{"formula": "amorphous Ga-Zn oxide (Ga:Zn = 2:1)", "case": "Ga atom (neighbours O at 1.83, 1.85, 1.87 and 1.88 Å; nearest metal Ga at 2.87 Å; 3.97 Å from the defect) at interstitial H (charge +1; as a hydroxyl; nearest metals Ga at 2.3 Å, Ga at 2.4 Å, Ga at 2.6 Å, Zn at 2.6 Å and Zn at 3.0 Å)", "xc": "LAK ΔSCF on r²SCAN geometries", "remark": "not checked against measurements; a learned potential made the glass; without the cell's charged background, about 0.2 eV higher per unit of positive charge", "Ga 2p binding energy relative to the average for gallium in the defect-free film [eV]": 0.09}
{"formula": "indium gallium oxide (amorphous, 1 In per 1 Ga)", "case": "Ga atom (with a share of the trapped electrons; neighbours O at 1.91, 1.93 and 1.98 Å; nearest metal Ga at 2.45 Å; 2.26 Å from the defect) at an O vacancy holding one H (charge -1; as H on metal; the missing O was bonded to 2 In and 2 Ga; nearest metals Ga at 2.3 Å, In at 2.3 Å, Ga at 2.5 Å, In at 2.7 Å and Ga at 2.8 Å)", "xc": "r²SCAN ΔSCF", "remark": "not checked against measurements; a learned potential made the glass; it may ionize in a larger cell; metals trap two of the electrons, and in HSE06 such forms are almost never as stable as charge +1; without the cell's charged background, about 0.2 eV higher per unit of positive charge", "Ga 2p binding energy relative to the average for gallium in the defect-free film [eV]": -1.02}
{"formula": "gallium zinc oxide (amorphous, 1 Ga per 1 Zn)", "case": "Ga atom (neighbours O at 1.82, 1.83, 1.85 and 1.88 Å; nearest metal Zn at 2.83 Å), sample 7, generated by quenching, no defect introduced", "xc": "HSE06 ΔSCF on r²SCAN geometries", "remark": "not checked against measurements; a learned potential made the glass", "Ga 2p binding energy relative to the average for gallium in the defect-free film [eV]": 0.03}
{"formula": "non-crystalline In–Ga–Zn oxide with [In]:[Ga]:[Zn] = 3:2:1", "case": "Ga atom (neighbours O at 1.83, 1.89, 1.95 and 2.08 Å; H at 1.79 Å; nearest metal In at 3.06 Å; 1.79 Å from the defect) at an O vacancy holding one H (charge +1; as H on metal; the missing O was bonded to 1 In, 1 Ga and 1 Zn; nearest metals Ga at 1.8 Å, In at 2.1 Å, Zn at 2.3 Å, Ga at 3.1 Å and In at 3.7 Å)", "xc": "HSE06 ΔSCF on r²SCAN geometries", "remark": "not checked against measurements; a learned potential made the glass; without the cell's charged background, about 0.2 eV higher per unit of positive charge", "Ga 2p binding energy relative to the average for gallium in the defect-free film [eV]": 0.45}
{"formula": "gallium zinc oxide (amorphous, 1 Ga per 5 Zn)", "case": "Ga atom (neighbours O at 1.84, 1.94, 1.95, 1.99 and 2.11 Å; nearest metal Zn at 2.90 Å), sample 3, generated by quenching, no defect introduced", "xc": "LAK ΔSCF on r²SCAN geometries", "remark": "not checked against measurements; a learned potential made the glass", "Ga 2p binding energy relative to the average for gallium in the defect-free film [eV]": 0.14}
{"formula": "amorphous In-Ga-Zn oxide (In:Ga:Zn = 3:1:1)", "case": "Ga atom (with a share of the trapped electrons; neighbours O at 1.88, 1.90 and 1.96 Å; nearest metal In at 2.71 Å; 1.75 Å from the defect) at an O vacancy with one H 2.7 Å away (charge -1; as H on metal; the missing O was bonded to 2 In and 1 Ga; the metals nearest to the vacant site are In at 1.5 Å, Ga at 1.7 Å, In at 2.9 Å, Zn at 3.2 Å and In at 3.3 Å)", "xc": "r²SCAN ΔSCF", "remark": "not checked against measurements; a learned potential made the glass; metals trap two of the electrons, and in HSE06 such forms are almost never as stable as charge +1; includes a lasting rearrangement of the glass; without the cell's charged background, about 0.2 eV higher per unit of positive charge", "Ga 2p binding energy relative to the average for gallium in the defect-free film [eV]": -0.16}
{"formula": "non-crystalline In–Ga–Zn oxide with [In]:[Ga]:[Zn] = 2:3:1", "case": "Ga atom (with a share of the trapped electrons; neighbours O at 1.86, 1.87 and 1.93 Å; nearest metal Ga at 2.47 Å; 1.64 Å from the defect) at an O vacancy holding one H (charge -1; as H on metal; the missing O was bonded to 1 In, 2 Ga and 1 Zn; nearest metals Ga at 1.6 Å, Ga at 1.8 Å, Zn at 2.5 Å, In at 2.8 Å and Ga at 3.3 Å)", "xc": "HSE06 ΔSCF on r²SCAN geometries", "remark": "not checked against measurements; a learned potential made the glass; metals trap two of the electrons, and in HSE06 such forms are almost never as stable as charge +1; without the cell's charged background, about 0.2 eV higher per unit of positive charge", "Ga 2p binding energy relative to the average for gallium in the defect-free film [eV]": -0.18}
{"formula": "amorphous form of InGaZnO4", "case": "Ga atom (neighbours O at 1.91, 1.93, 2.05, 2.07 and 2.13 Å; H at 1.62 Å; nearest metal In at 2.97 Å; 1.62 Å from the defect) at an O vacancy with one H 3.5 Å away (charge -1; as H on metal; the missing O was bonded to 3 In and 1 Ga; the metals nearest to the vacant site are In at 1.6 Å, In at 1.8 Å, In at 2.2 Å, Zn at 3.5 Å and Ga at 3.6 Å)", "xc": "r²SCAN ΔSCF", "remark": "not checked against measurements; a learned potential made the glass; metals trap two of the electrons, and in HSE06 such forms are almost never as stable as charge +1; without the cell's charged background, about 0.2 eV higher per unit of positive charge", "Ga 2p binding energy relative to the average for gallium in the defect-free film [eV]": -0.41}
{"formula": "SiO2 on InGaZnO4 (both amorphous)", "case": "Ga atom (bonded to 4 O at 1.84 to 1.97 Å; 2.0 Å from the defect's centre; 2.4 Å into the amorphous InGaZnO4 from the interface) at an O vacancy (charge +2; 2.2 Å into the amorphous InGaZnO4 from the interface) in a stack", "xc": "HSE06 ΔSCF", "remark": "atoms' shifts narrowly missed their lab check; one small model of the interface; includes a wider rearrangement of the stack; an unsure alignment; the defect has rebonded away from its first site", "Ga 2p CLS vs. mean BE inside defect-free a-InGaZnO4 [eV]": 0.29}
{"formula": "indium gallium oxide (amorphous, 1 In per 5 Ga)", "case": "Ga atom (neighbours O at 1.90, 1.94, 1.95, 2.17 and 2.33 Å; H at 1.58 Å; nearest metal Ga at 2.96 Å; 1.58 Å from the defect) at an O vacancy holding one H (charge -1; as H on metal; the missing O was bonded to 4 Ga; nearest metals Ga at 1.4 Å, Ga at 1.8 Å, Ga at 2.3 Å, Ga at 2.5 Å and Ga at 3.3 Å)", "xc": "HSE06 ΔSCF on r²SCAN geometries", "remark": "not checked against measurements; a learned potential made the glass; it may ionize in a larger cell; metals trap two of the electrons, and in HSE06 such forms are almost never as stable as charge +1; without the cell's charged background, about 0.2 eV higher per unit of positive charge", "Ga 2p binding energy relative to the average for gallium in the defect-free film [eV]": -1.01}
{"formula": "gallium zinc oxide (amorphous, 5 Ga per 1 Zn)", "case": "Ga atom (with a share of the trapped electrons; neighbours O at 1.85, 1.90, 1.98 and 2.34 Å; nearest metal Ga at 2.39 Å; 4.15 Å from the defect) at interstitial H (charge -1; as a hydroxyl; nearest metals Ga at 2.4 Å, Zn at 2.5 Å, Zn at 2.5 Å, Ga at 2.6 Å and Ga at 2.7 Å)", "xc": "HSE06 ΔSCF on r²SCAN geometries", "remark": "not checked against measurements; a learned potential made the glass; metals trap two of the electrons; includes a lasting rearrangement of the glass; without the cell's charged background, about 0.2 eV higher per unit of positive charge", "Ga 2p binding energy relative to the average for gallium in the defect-free film [eV]": -0.47}
{"formula": "SiO2 on the polar faces of GaN", "case": "Ga atom (bonded to 3 O at 1.77 to 1.95 Å and 1 N at 1.95 Å; 2.4 Å from the defect's centre; 1.2 Å into the amorphous SiO2 from the interface at the N face (000-1) of GaN) at interstitial H (charge +1; 3.4 Å into the amorphous SiO2 from the interface at the N face (000-1) of GaN) in a stack", "xc": "PBEsol ΔSCF on HSE06 geometries", "remark": "atoms' shifts narrowly missed their lab check; one small model of the interface; includes this model's interface dipole", "Ga 2p core-level shift (CLS) from the mean binding energy inside the GaN in the absence of the defect [eV]": 1.12, "Ga 2p initial-state shift with respect to the average binding energy in the interior of the GaN without the defect [eV]": 0.41, "Ga 2p final-state shift vs. the average peak position in the interior of the pristine GaN [eV]": 0.71}
{"formula": "alpha-Al2O3", "sg": "R-3c", "case": "Ga on Al's site next to Ga on Al's site, charge 0, atom: Ga with 6 O at 1.90 to 2.05 Å, part of the defect", "xc": "PBEsol ΔSCF on r²SCAN geometries", "remark": "such values missed their lab check, which had only other elements", "Ga 2p core-level shift with respect to Ga_Al in the 0 charge state [eV]": -0.06}
{"formula": "AlN", "case": "Al-site Ga next to a N vacancy defect (Ga_Al–Vac_N), charge +3, atom: Ga with 3 N at 1.86 to 1.87 Å, part of the defect", "xc": "PBEsol ΔSCF on r²SCAN geometries", "remark": "such values missed their lab check, which had only other elements", "Ga 2p core-level shift with respect to Ga_Al in the 0 charge state [eV]": 2.20}
{"formula": "pseudomorphic Al0.25Ga0.75N on GaN(0001)", "case": "Ga atom (bonded to 1 H at 1.67 Å and 3 N at 1.92 to 1.93 Å; bonded to the added H; 0.9 Å into the GaN from the interface at the Ga face (0001) of GaN) at an N vacancy with added H (charge 0; 0.9 Å into the GaN from the interface at the Ga face (0001) of GaN) in a stack", "xc": "r²SCAN ΔSCF on HSE06 geometries", "remark": "atoms' shifts narrowly missed their lab check; one small model of the interface; the alloy is an ordered stand-in", "Ga 2p core-level shift (CLS) from the mean binding energy inside the GaN in the absence of the defect [eV]": 0.36}
{"formula": "indium gallium oxide (amorphous, 2 In per 1 Ga)", "case": "Ga atom (neighbours O at 1.83, 1.83 and 1.84 Å; H at 1.57 Å; nearest metal In at 3.21 Å; 1.58 Å from the defect) at interstitial H (charge -1; as H on metal; nearest metals Ga at 1.6 Å, In at 2.1 Å, In at 2.6 Å, In at 3.2 Å and In at 3.5 Å)", "xc": "HSE06 ΔSCF on r²SCAN geometries", "remark": "not checked against measurements; a learned potential made the glass; usually not the lowest form at this charge; without the cell's charged background, about 0.2 eV higher per unit of positive charge", "Ga 2p binding energy relative to the average for gallium in the defect-free film [eV]": -0.44}
{"formula": "beta-Ga2O3", "sg": "C2/m", "case": "O-site S next to O-site S (S_O–S_O), charge +2, on the O site with 3 Ga at 1.84 to 1.94 Å, atom: Ga with 3 O at 1.80 to 1.83 Å and 1 S at 2.27 Å, 2.3 Å from the defect", "xc": "PBEsol ΔSCF on r²SCAN geometries", "remark": "such values missed their lab check, which had only other elements", "ΔEB(Ga 2p) relative to the same site in the perfect lattice [eV]": 0.90, "Ga 2p core-level shift with respect to the site-averaged pristine bulk value [eV]": 0.97}
{"formula": "non-crystalline In–Ga–Zn oxide with [In]:[Ga]:[Zn] = 1:4:1", "case": "Ga atom (neighbours O at 1.83, 1.83, 1.86 and 1.97 Å; nearest metal Zn at 3.08 Å; 2.37 Å from the defect) at interstitial H (charge +1; as a hydroxyl; nearest metals Ga at 2.4 Å, Ga at 2.4 Å, Ga at 2.7 Å, In at 3.1 Å and Ga at 3.1 Å)", "xc": "LAK ΔSCF on r²SCAN geometries", "remark": "not checked against measurements; a learned potential made the glass; without the cell's charged background, about 0.2 eV higher per unit of positive charge", "Ga 2p binding energy relative to the average for gallium in the defect-free film [eV]": 0.39}